BaBPO5 (barium borophosphate) (space group P3_221), (10-10) surface
functional: DFT-r2SCAN
semi-local DFT electron affinity (EA): 0.77 eV
IE (semilocal DFT): 7.17 eV